compound & symmetry & functional & remark & average volume per atom [Å^3/atom] \\
\hline
Mg$_5$RhCu & #12 & r2SCAN & - & 18.9 \\
PdTl2Cl6 & Fm-3m & optB88-vdW & - & 26.1 \\
AgCd$_2$AlS$_4$ & #121 & HSE06 & - & 23.4 \\
Sn$_3$SiGe$_2$N$_8$ & #8 & r2SCAN & - & 11.3 \\
Zn$_2$In$_3$ & #127 & MACE-MPA-0 (machine-learned potential) & doubtful: it relaxed to a cell whose proportions differ from the given one's by over 8% & 22.8 \\
CaY$_2$AlO & #123 & mBEEF & - & 21.6 \\
Ca$_3$MgF$_8$ & #71 & HSE06 & - & 14.7 \\
MgTaCu$_4$ & #216 & PBEsol & - & 13.4 \\